Calculated properties

compound & space group & theory & ratio of largest to smallest principal lattice thermal conductivity at 300 K from the phonon Boltzmann equation at the r²SCAN level & smallest principal value of the lattice thermal conductivity tensor at 300 K from the Boltzmann transport equation with r²SCAN [W m⁻¹ K⁻¹] & average frequency-normalised phonon broadening at 300 K from r2SCAN including dispersion interactions [%] & r2SCAN BTE lattice thermal conductivity at 300 K, averaged over x, y and z [W m⁻¹ K⁻¹] \\
\hline
MgCdGe2P4 & I-4 & Boltzmann equation in r2SCAN+rVV10 & 1.08 & 12.81 & 0.7 & 13.52 \\